Relaxed structures from a DFT study of interstitial N at the Si core of the 90° Shockley partial in SiC (F-43m)

They can include metastable forms and reference structures, such as a clean host or a free molecule. Learned potentials proposed many of the starting structures, and made any amorphous part.

The defect in the dipole's cell (C288NSi288, charge +2, net moment 1 μB), relaxed in r2SCAN:
577
Lattice="15.0888 -15.1411 0.0158 16.9147 15.1411 -0.0209 0 0 12.3218" pbc="T T T"
C 17.401 -10.402 0.009
Si 19.154 -9.754 0.02
C 8.439 -7.886 0.01
C 13.818 -7.874 0.006
C 19.14 -7.88 0.016
Si 15.605 -7.253 0.007
Si 20.907 -7.258 0.022
Si 10.233 -7.241 0.007
C 15.637 -5.36 0.007
C 20.926 -5.386 0.017
C 10.257 -5.318 0.005
Si 22.698 -4.787 0.028
Si 12.075 -4.707 0.009
Si 17.429 -4.736 0.007
C 22.75 -2.903 0.025
C 27.843 -2.914 0.003
C 12.167 -2.807 0.019
C 17.531 -2.846 0.001
Si 14.02 -2.193 0.009
C 14.282 -0.309 0.012
C 16.28 2.212 0.002
C 27.271 2.16 -0.001
C 11.061 2.327 0.017
Si 18.086 2.843 -0.005
Si 12.824 2.898 0.011
C 18.154 4.732 0
C 23.55 4.678 0.023
C 12.863 4.761 0.014
Si 19.951 5.35 0.002
Si 25.351 5.325 -0.002
Si 9.348 5.393 0.006
Si 14.631 5.38 0.006
C 9.341 7.242 0.007
C 19.962 7.248 -0.003
C 14.632 7.255 0.007
Si 11.104 7.858 0.025
Si 16.398 7.887 -0.003
Si 21.75 7.876 -0.001
C 11.079 9.717 0.049
C 16.357 9.773 -0.01
C 21.721 9.78 -0.016
Si 12.825 10.359 0.004
Si 23.547 2.752 0.06
Si 24.521 -2.322 0.168
Si 10.877 0.487 0.162
C 25.056 -0.499 0.6
Si 8.674 0.487 1.093
C 26.59 -0.491 1.309
C 13.058 -12.932 1.537
Si 14.819 -12.295 1.54
C 14.74 -10.403 1.544
Si 11.129 -9.802 1.548
Si 16.508 -9.773 1.547
C 11.125 -7.878 1.548
C 16.49 -7.885 1.547
Si 7.538 -7.245 1.549
Si 12.924 -7.248 1.549
C 18.289 -5.372 1.548
C 7.534 -5.312 1.537
Si 9.341 -4.65 1.52
Si 14.767 -4.728 1.548
C 20.145 -2.872 1.543
C 3.792 -2.842 1.529
C 14.871 -2.833 1.549
C 9.355 -2.68 1.485
Si 5.557 -2.197 1.521
Si 16.697 -2.204 1.54
Si 11.293 -2.136 1.544
C 22.169 -0.384 1.487
C 5.296 -0.306 1.515
C 16.942 -0.319 1.522
Si 3.476 0.325 1.522
Si 18.769 0.311 1.496
Si 30.179 0.314 1.497
C 3.285 2.215 1.525
C 18.964 2.197 1.528
C 8.479 2.312 1.487
Si 26.271 2.726 1.545
Si 20.8 2.801 1.531
Si 5.02 2.864 1.53
Si 15.437 2.858 1.543
Si 10.215 2.956 1.546
C 15.497 4.74 1.545
C 20.846 4.704 1.539
C 26.244 4.667 1.533
Si 6.711 5.378 1.547
Si 17.278 5.368 1.54
C 22.662 7.243 1.542
C 17.285 7.256 1.538
Si 13.749 7.88 1.549
Si 19.064 7.881 1.535
C 13.711 9.754 1.547
C 19.025 9.775 1.525
Si 15.46 10.398 1.531
Si 20.799 10.404 1.522
C 15.369 12.283 1.514
Si 17.107 12.929 1.508
C 16.902 14.822 1.497
C 20.05 -10.401 1.551
C 21.782 -7.902 1.56
Si 18.261 -7.255 1.552
Si 23.547 -7.293 1.561
C 23.54 -5.448 1.564
C 12.955 -5.338 1.553
Si 20.065 -4.756 1.553
Si 25.289 -4.835 1.627
Si 21.922 -2.274 1.555
Si 26.962 -2.327 1.55
C 11.727 -0.277 1.623
Si 13.503 0.347 1.562
C 13.652 2.23 1.552
C 10.229 4.797 1.556
Si 22.654 5.32 1.561
Si 11.997 5.394 1.554
C 11.99 7.25 1.562
C 25.26 -2.993 1.714
C 24.386 2.106 1.652
Si 23.92 0.231 1.865
C 8.034 -0.269 2.696
Si 8.342 -2.142 2.995
C 29.281 -0.334 2.996
Si 21.343 0.267 3.018
Si 27.402 0.267 2.954
Si 6.184 0.358 3.018
Si 14.463 12.919 3.046
C 15.728 -12.928 3.076
Si 17.478 -12.293 3.078
C 12.051 -10.417 3.083
C 17.403 -10.409 3.084
Si 13.833 -9.779 3.082
Si 19.158 -9.774 3.087
C 8.437 -7.884 3.09
C 13.819 -7.88 3.085
C 19.135 -7.9 3.089
Si 15.606 -7.256 3.085
Si 20.897 -7.281 3.093
Si 10.226 -7.227 3.084
C 15.64 -5.363 3.086
C 20.902 -5.423 3.092
C 10.239 -5.277 3.078
Si 22.668 -4.847 3.097
Si 6.598 -4.708 3.078
Si 12.067 -4.697 3.09
Si 17.429 -4.737 3.086
C 22.673 -3.022 3.091
C 27.846 -2.899 3.097
C 6.534 -2.804 3.064
C 12.147 -2.776 3.099
C 17.53 -2.848 3.082
Si 2.859 -2.212 3.068
Si 14.031 -2.187 3.089
Si 19.325 -2.224 3.08
C 2.645 -0.32 3.056
C 14.317 -0.303 3.097
C 19.545 -0.336 3.057
Si 0.833 0.321 3.052
Si 16.131 0.33 3.077
Si 10.944 0.45 3.125
C 5.921 2.23 3.065
C 16.293 2.215 3.079
C 21.661 2.154 3.094
C 27.246 2.166 3.057
C 11.062 2.302 3.109
Si 18.097 2.842 3.073
Si 29.034 2.821 3.051
Si 7.644 2.869 3.085
Si 12.83 2.902 3.088
C 7.608 4.746 3.086
C 18.159 4.732 3.078
C 23.546 4.679 3.124
C 12.865 4.764 3.095
Si 19.956 5.349 3.079
Si 25.351 5.324 3.081
Si 9.351 5.406 3.09
Si 14.635 5.382 3.086
C 19.965 7.249 3.075
C 9.339 7.253 3.092
C 14.633 7.256 3.087
Si 11.109 7.856 3.107
Si 16.398 7.888 3.079
Si 21.754 7.877 3.078
C 11.089 9.704 3.131
C 16.356 9.773 3.072
C 21.727 9.785 3.064
Si 12.825 10.364 3.093
Si 18.117 10.402 3.065
C 18.021 12.293 3.051
Si 23.536 2.754 3.182
Si 24.354 -2.347 3.266
C 9.222 -0.033 3.532
C 23.842 -0.514 3.729
C 22.303 -0.504 4.405
C 26.733 -0.378 4.539
C 13.043 -12.935 4.611
Si 14.812 -12.299 4.612
C 14.736 -10.407 4.621
C 20.051 -10.398 4.623
Si 11.148 -9.778 4.623
Si 16.505 -9.775 4.62
C 11.135 -7.863 4.62
C 16.488 -7.888 4.625
C 21.783 -7.893 4.633
Si 18.259 -7.259 4.624
Si 23.548 -7.282 4.648
Si 7.538 -7.245 4.632
Si 12.93 -7.243 4.623
C 18.285 -5.379 4.627
C 7.531 -5.31 4.623
C 12.961 -5.337 4.621
Si 20.059 -4.769 4.627
Si 14.771 -4.728 4.624
Si 9.331 -4.649 4.622
C 20.132 -2.895 4.623
C 3.8 -2.839 4.611
C 14.877 -2.834 4.625
C 9.327 -2.64 4.616
Si 21.905 -2.33 4.613
Si 26.957 -2.269 4.627
Si 5.569 -2.197 4.602
Si 16.7 -2.204 4.623
Si 11.272 -2.147 4.622
C 5.335 -0.303 4.563
C 16.937 -0.317 4.623
N 11.773 -0.22 4.627
Si 3.492 0.328 4.577
Si 18.748 0.316 4.605
Si 30.152 0.312 4.554
Si 13.548 0.37 4.625
C 3.289 2.216 4.597
C 13.658 2.238 4.63
C 18.952 2.204 4.618
Si 20.781 2.816 4.62
Si 26.341 2.807 4.63
Si 5.021 2.866 4.598
Si 15.451 2.862 4.622
Si 10.237 2.987 4.645
C 15.502 4.744 4.625
C 20.84 4.716 4.625
C 26.28 4.713 4.616
C 10.236 4.817 4.632
Si 22.648 5.333 4.645
Si 6.71 5.388 4.614
Si 12.005 5.404 4.637
Si 17.284 5.369 4.62
C 11.994 7.256 4.645
C 17.288 7.257 4.619
C 22.659 7.251 4.624
Si 13.754 7.882 4.629
Si 19.067 7.881 4.615
C 13.716 9.751 4.627
C 19.029 9.776 4.606
Si 15.461 10.402 4.611
Si 20.802 10.405 4.604
C 15.367 12.289 4.593
Si 17.105 12.931 4.587
C 16.89 14.823 4.557
C 23.543 -5.43 4.65
Si 25.299 -4.822 4.686
C 25.275 -2.973 4.739
C 24.56 2.142 4.736
C 8.497 2.338 4.703
Si 24.988 0.259 4.948
Si 8.894 0.584 5.2
Si 21.515 0.258 6.048
C 15.72 -12.926 6.149
Si 17.468 -12.288 6.147
C 10.254 -5.306 6.146
C 12.16 -2.779 6.141
Si 2.867 -2.204 6.149
C 2.647 -0.311 6.12
C 19.631 -0.34 6.105
C 29.362 -0.336 6.111
Si 0.82 0.323 6.121
Si 27.568 0.266 6.072
Si 6.033 0.366 6.133
Si 10.978 0.536 6.129
C 21.692 2.155 6.137
Si 29.046 2.833 6.143
C 21.723 9.783 6.149
Si 18.122 10.408 6.146
C 18.027 12.299 6.132
Si 14.468 12.911 6.134
C 12.055 -10.409 6.164
C 17.402 -10.402 6.157
Si 13.836 -9.774 6.163
Si 19.154 -9.753 6.154
C 8.439 -7.883 6.172
C 13.82 -7.875 6.164
C 19.141 -7.879 6.162
Si 15.606 -7.253 6.165
Si 20.907 -7.255 6.169
Si 10.232 -7.236 6.159
C 15.639 -5.36 6.166
C 20.926 -5.384 6.171
Si 22.698 -4.785 6.188
Si 6.588 -4.711 6.164
Si 12.072 -4.702 6.153
Si 17.431 -4.736 6.166
C 22.75 -2.901 6.186
C 27.843 -2.912 6.164
C 6.514 -2.815 6.156
C 17.533 -2.846 6.164
Si 14.029 -2.191 6.159
Si 19.336 -2.223 6.156
Si 8.294 -2.146 6.187
C 14.284 -0.304 6.166
Si 16.106 0.331 6.159
C 16.285 2.216 6.165
C 27.271 2.16 6.158
C 5.884 2.253 6.154
C 11.118 2.367 6.174
Si 18.091 2.845 6.158
Si 23.547 2.753 6.223
Si 12.863 2.93 6.181
Si 7.58 2.971 6.179
C 18.157 4.734 6.162
C 23.55 4.68 6.185
C 7.58 4.808 6.174
C 12.881 4.783 6.174
Si 25.352 5.327 6.16
Si 9.348 5.406 6.173
Si 14.644 5.393 6.169
Si 19.954 5.352 6.163
C 9.341 7.251 6.174
C 14.639 7.264 6.169
C 19.964 7.25 6.159
Si 11.106 7.864 6.188
Si 16.403 7.893 6.16
Si 21.752 7.878 6.162
C 11.08 9.721 6.212
C 16.36 9.778 6.152
Si 12.826 10.362 6.165
Si 24.521 -2.321 6.33
C 7.782 -0.294 6.346
C 25.056 -0.498 6.761
C 26.591 -0.49 7.469
C 9.399 -2.747 7.645
C 16.9 14.825 7.646
C 13.057 -12.931 7.694
Si 14.818 -12.293 7.695
C 14.741 -10.402 7.701
C 20.03 -10.36 7.695
Si 11.13 -9.802 7.706
Si 16.508 -9.771 7.701
C 11.125 -7.877 7.702
C 16.491 -7.884 7.704
C 21.773 -7.869 7.715
Si 18.262 -7.255 7.706
Si 23.546 -7.283 7.723
Si 7.54 -7.242 7.715
Si 12.923 -7.246 7.703
C 18.29 -5.373 7.706
C 23.54 -5.44 7.727
C 7.542 -5.305 7.7
C 12.952 -5.332 7.7
Si 20.065 -4.755 7.711
Si 9.356 -4.676 7.682
Si 14.765 -4.726 7.705
C 20.146 -2.871 7.703
C 3.81 -2.823 7.701
C 14.863 -2.83 7.706
Si 21.923 -2.273 7.716
Si 26.963 -2.325 7.711
Si 5.578 -2.153 7.701
Si 16.692 -2.206 7.702
Si 11.293 -2.147 7.68
C 22.17 -0.384 7.65
C 5.231 -0.265 7.683
C 11.644 -0.265 7.667
C 16.928 -0.319 7.692
Si 3.429 0.344 7.679
Si 18.763 0.311 7.662
Si 30.177 0.315 7.652
Si 13.466 0.352 7.703
C 3.255 2.231 7.678
C 13.655 2.23 7.714
C 18.962 2.198 7.692
C 8.434 2.333 7.725
Si 26.272 2.726 7.706
Si 20.8 2.802 7.694
Si 4.967 2.92 7.669
Si 10.213 2.924 7.723
Si 15.439 2.857 7.71
C 15.499 4.74 7.708
C 20.847 4.707 7.702
C 26.245 4.667 7.694
C 10.219 4.776 7.713
Si 22.655 5.323 7.724
Si 6.688 5.427 7.696
Si 11.993 5.385 7.716
Si 17.281 5.37 7.703
C 11.986 7.244 7.724
C 22.664 7.248 7.704
C 17.289 7.26 7.7
Si 13.748 7.878 7.71
Si 19.069 7.888 7.697
C 13.711 9.752 7.708
C 19.035 9.784 7.689
Si 15.459 10.398 7.692
Si 20.81 10.421 7.686
C 15.368 12.284 7.675
Si 17.105 12.931 7.668
Si 25.29 -4.831 7.789
C 24.386 2.106 7.813
C 25.261 -2.99 7.876
Si 8.194 0.525 7.933
Si 23.92 0.232 8.027
Si 27.403 0.267 9.114
C 15.713 -12.923 9.237
Si 17.457 -12.28 9.239
C 12.052 -10.416 9.243
C 17.395 -10.399 9.245
Si 13.834 -9.777 9.242
Si 19.145 -9.755 9.248
C 13.819 -7.876 9.243
Si 15.606 -7.255 9.246
Si 10.232 -7.237 9.245
C 15.637 -5.362 9.246
C 10.249 -5.307 9.238
Si 6.644 -4.653 9.242
Si 12.067 -4.697 9.245
Si 17.428 -4.739 9.247
C 17.526 -2.85 9.243
C 12.141 -2.786 9.246
C 6.642 -2.664 9.229
Si 2.852 -2.2 9.229
Si 14.007 -2.189 9.249
Si 19.322 -2.227 9.241
Si 8.594 -2.147 9.227
C 2.604 -0.307 9.212
C 9.162 -0.314 9.212
C 19.542 -0.338 9.219
C 29.282 -0.332 9.156
Si 0.809 0.325 9.21
Si 16.088 0.328 9.242
Si 21.341 0.267 9.18
Si 5.965 0.534 9.215
C 16.284 2.212 9.245
C 27.248 2.166 9.218
C 5.815 2.377 9.225
Si 18.092 2.841 9.237
Si 29.035 2.822 9.211
Si 7.555 3.017 9.236
C 18.16 4.734 9.24
C 7.574 4.839 9.24
Si 25.352 5.322 9.242
Si 14.624 5.369 9.248
Si 19.958 5.355 9.241
C 14.628 7.247 9.248
C 19.975 7.262 9.236
Si 16.395 7.884 9.24
Si 21.768 7.897 9.24
C 16.355 9.77 9.233
C 21.757 9.827 9.226
Si 18.117 10.405 9.226
C 18.018 12.294 9.212
Si 14.462 12.92 9.207
C 8.44 -7.888 9.251
C 19.131 -7.887 9.25
Si 20.892 -7.265 9.256
C 20.9 -5.413 9.254
Si 22.667 -4.843 9.259
C 22.673 -3.019 9.252
C 27.846 -2.9 9.258
C 14.248 -0.302 9.258
Si 10.883 0.365 9.257
C 11.026 2.238 9.251
C 21.66 2.154 9.256
Si 23.536 2.754 9.343
Si 12.804 2.867 9.254
C 12.848 4.739 9.254
C 23.547 4.678 9.285
Si 9.347 5.409 9.251
C 9.341 7.255 9.252
Si 11.108 7.854 9.269
C 11.089 9.703 9.292
Si 12.825 10.363 9.254
Si 24.354 -2.346 9.428
C 23.842 -0.513 9.891
Si 8.197 0.534 10.497
C 22.303 -0.504 10.565
C 26.735 -0.378 10.701
C 5.207 -0.268 10.728
Si 3.419 0.343 10.748
Si 30.149 0.312 10.718
C 8.428 2.333 10.743
Si 17.1 12.931 10.747
C 16.883 14.825 10.724
C 13.041 -12.934 10.775
Si 14.809 -12.296 10.779
C 14.735 -10.404 10.785
C 20.031 -10.36 10.801
Si 11.149 -9.78 10.787
Si 16.504 -9.773 10.788
C 11.136 -7.867 10.785
C 16.487 -7.886 10.789
C 21.776 -7.87 10.801
Si 18.258 -7.259 10.793
Si 23.547 -7.279 10.81
Si 7.538 -7.244 10.79
Si 12.929 -7.242 10.785
C 18.284 -5.38 10.791
C 23.543 -5.428 10.811
C 7.542 -5.308 10.784
C 12.957 -5.337 10.785
Si 20.058 -4.769 10.793
Si 25.299 -4.822 10.847
Si 9.355 -4.682 10.793
Si 14.766 -4.726 10.786
C 20.131 -2.896 10.786
C 3.806 -2.827 10.763
C 9.396 -2.756 10.805
C 14.865 -2.833 10.786
Si 21.904 -2.33 10.774
Si 26.958 -2.269 10.788
Si 5.573 -2.154 10.751
Si 11.286 -2.153 10.819
Si 16.689 -2.205 10.783
C 16.918 -0.319 10.778
Si 13.431 0.347 10.82
Si 18.736 0.314 10.762
C 3.254 2.231 10.766
C 13.637 2.224 10.795
C 18.948 2.202 10.779
Si 20.778 2.816 10.78
Si 26.342 2.806 10.791
Si 4.968 2.92 10.783
Si 10.203 2.912 10.783
Si 15.429 2.852 10.785
C 15.493 4.736 10.786
C 20.84 4.716 10.785
C 26.281 4.711 10.777
C 10.216 4.767 10.786
Si 22.647 5.334 10.805
Si 6.691 5.421 10.788
Si 11.987 5.377 10.797
Si 17.277 5.366 10.781
C 11.985 7.237 10.805
C 17.287 7.255 10.779
C 22.661 7.253 10.784
Si 13.747 7.871 10.79
Si 19.068 7.884 10.776
C 13.712 9.743 10.787
C 19.033 9.78 10.765
Si 15.457 10.397 10.771
Si 20.808 10.418 10.763
C 15.363 12.286 10.753
C 25.276 -2.972 10.899
C 11.578 -0.267 10.867
C 24.561 2.141 10.897
Si 24.989 0.259 11.11
C 7.755 -0.299 12.032
Si 8.293 -2.15 12.248
Si 21.514 0.257 12.207
Si 27.568 0.265 12.235
C 15.718 -12.926 12.32
Si 17.466 -12.288 12.328
C 12.054 -10.41 12.328
Si 13.835 -9.774 12.328
Si 6.588 -4.714 12.319
C 6.509 -2.818 12.302
Si 2.86 -2.206 12.306
Si 19.334 -2.223 12.316
C 2.631 -0.313 12.302
C 19.629 -0.341 12.261
C 29.362 -0.337 12.276
Si 0.813 0.322 12.296
Si 16.093 0.327 12.316
Si 6.008 0.357 12.268
C 5.879 2.247 12.294
C 21.692 2.154 12.296
Si 29.045 2.832 12.308
Si 7.585 2.947 12.306
C 7.582 4.791 12.313
Si 18.118 10.405 12.304
C 18.021 12.296 12.289
Si 14.467 12.91 12.295
